1. N on O's site near the interface of amorphous Al2O3 on amorphous InGaZnO4, 5.2 Å into the amorphous Al2O3 from interface 2, at a site bonded to 3 Al: HSE06 (remark: one site in one model; a nearby site is lower; a lower state of another sort isn't counted; includes a wider rearrangement of the stack; not converged with the cell's size; an unsure charge correction; this method missed its lab check; includes rebonding) vertical level above valence band of amorphous InGaZnO4 (charge +5 to +4) 3.06 eV, relaxation energy after the vertical transition (charge +5 to +4) 1.70 eV, vertical level above valence band of amorphous InGaZnO4 (charge +4 to +5) -0.07 eV, relaxation energy after the vertical transition (charge +4 to +5) 1.43 eV, mass-weighted displacement ΔQ between the charge states (+5/+4) 6.8 amu^½ Å
2. reaction Ru(dmbd)(CO)2(a) → Ru(CO)2(a) + dmbd(a) on Ru(0001), dmbd: 2,3-dimethylbutadiene: harmonic transition-state theory on RPBE//rev-vdW-DF2 (remark: a ligand is bound by another atom than usual; an earlier saddle may be higher; only an estimate, as no saddle converged) log10 of the backward rate constant in s⁻¹ (300 °C, per site at unit coverages) 5.8
3. reaction of TaHBr4 with H2 to form TaH2Br3 and HBr in the gas phase: transition-state theory with Eckart tunneling on r²SCAN-D4//ωB97X-D3(BJ) (remark: the same calculation in ωB97M-V missed its lab check on rates) log10 of the rate constant in cm³ molecule⁻¹ s⁻¹ (100 °C, high-pressure limit) -30.7, log10 of the rate constant in cm³ molecule⁻¹ s⁻¹ (200 °C, high-pressure limit) -26.6, log10 of the rate constant in cm³ molecule⁻¹ s⁻¹ (300 °C, high-pressure limit) -24.0, log10 of the rate constant in cm³ molecule⁻¹ s⁻¹ (400 °C, high-pressure limit) -22.1
4. scission of the Si-N bond of SiF3-NHSi(NH2)3 (a Si3N4 model cluster) by HF2⁻ in aqueous solution, microsolvated by 3 extra waters, 1 mol/L etchant, associative route: LC-ωPBE-D3(BJ)/SMD//B3LYP-D4 (remark: this method missed its lab check) Gibbs energy of the third intermediate relative to the separated reactants (adduct, 25 °C) -84.8 kJ/mol, Gibbs energy of the fourth transition state relative to the separated reactants (Si-N breaks, 25 °C) -38.2 kJ/mol, Gibbs energy of the product complex relative to the separated reactants (25 °C) -76.1 kJ/mol
5. hexagonal TaB2 [No. 191], vacancy-assisted Re migration, substitutional on the Ta site, paired with V_Ta: PBEsol on r²SCAN geometries (remark: not checked against measurements; activation energies built on it missed their lab check) migration barrier (within the (001) plane) 5.26 eV, upper bound on the migration barrier (in all three dimensions) 8.09 eV, top of the highest hop in which the guest moves (above the lowest guest-vacancy pair) 4.13 eV
6. HF2⁻-induced rupture of the Si–C bond of SiF3-C(SiH3)3 (a molecular model of SiC or SiCO) in aqueous media, microsolvated by 3 extra waters, 1 mol/L etchant, associative route: PBE0-D3(BJ)/SMD//B3LYP-D4 (remark: this method missed its lab check; the change with temperature is unreliable; rough, as its top isn't a saddle) log10 of the Eyring rate per bond in s⁻¹ (80 °C, 1 mol/L of etchant) -1.4
7. pristine (010) surface of β-Ga2O3, ordered monolayer of the carboxylic acid C5H10O2 (R-COOH → RCOO* + H*, R = butyl, H* on a surface anion), 1.46 molecules/nm², 1 per cell: optB88-vdW on rev-vdW-DF2 geometries (remark: not checked against measurements; the uncoated surface has a lower, rebuilt form) reaction energy per molecule (from the uncoated surface and the gas, negative if favourable) -3.63 eV
8. HCOOH* → COOH* + H* on Rh(111) precovered with 9.9 F/nm², in-plane cell area 1.01 nm²: RPBE//rev-vdW-DF2 (remark: the barrier may be too high, as the path starts above the reactants' lowest state) activation barrier from the adsorbed reactant 1.29 eV, reverse activation barrier from the separately adsorbed products 0.78 eV